Simulation summary

Li3ScF6 [P-3c1]
functional: r2SCAN shifted to the HSE06 gap
refractive index at 589 nm (across c): 1.45
refractive index at 589 nm (along c): 1.43

BaNiPaS3 [Cmcm]
functional: r2SCAN shifted to the HSE06 gap
refractive index at 589 nm (along a): 2.77
refractive index at 589 nm (along b): 2.71
refractive index at 589 nm (along c): 4.25

AgF4Rh [P21/c]
functional: r2SCAN shifted to the HSE06 gap
refractive index at 589 nm (at 38° from c): 2.07
refractive index at 589 nm (along b): 2.11
refractive index at 589 nm (at 44° from a): 2.13

Cl9Cs3Tl2 [R-3c]
functional: r2SCAN+rVV10 shifted to the HSE06 gap
refractive index at 589 nm (across c): 1.93
refractive index at 589 nm (along c): 1.87

C18H28CuN6O10 [P-1]
functional: r2SCAN+rVV10 shifted to the HSE06 gap
refractive index at 589 nm (at 15° from b): 1.51
refractive index at 589 nm (at 19° from a): 1.80
refractive index at 589 nm (at 15° from c): 1.91

B2S4Sr [P21/c]
functional: r2SCAN shifted to the HSE06 gap
refractive index at 589 nm (at 49° from a): 2.25
refractive index at 589 nm (at 29° from c): 2.29
refractive index at 589 nm (along b): 2.32

AuCs2CuH6 [I4/mmm]
functional: r2SCAN shifted to the HSE06 gap
refractive index at 589 nm (across c): 2.28
refractive index at 589 nm (along c): 1.88

CCrLiO7S [P21]
functional: r2SCAN+U shifted to the HSE06 gap
refractive index at 589 nm (along b): 1.55
refractive index at 589 nm (nearly perpendicular to the bc plane): 1.58
refractive index at 589 nm (at 7° from c): 1.69

AgNb2O6 [P21/c]
functional: r2SCAN shifted to the HSE06 gap
refractive index at 589 nm (along b): 2.18
refractive index at 589 nm (at 8° from a): 2.31
refractive index at 589 nm (nearly perpendicular to the ab plane): 2.19

C18H20CoN4O6 [P-1]
functional: r2SCAN+rVV10 shifted to the HSE06 gap
refractive index at 589 nm (at 21° from a): 1.53
refractive index at 589 nm (at 14° from c): 1.75
refractive index at 589 nm (at 9° from b): 1.82

Ag2BiInS4 [Pmn21]
functional: r2SCAN+rVV10 shifted to the HSE06 gap
refractive index at 589 nm (along a): 3.38
refractive index at 589 nm (along b): 2.75
refractive index at 589 nm (along c): 2.91

Cs2U2S5 [Cmce]
functional: r2SCAN+rVV10 shifted to the HSE06 gap
refractive index at 589 nm (along a): 2.37
refractive index at 589 nm (along b): 3.26
refractive index at 589 nm (along c): 3.26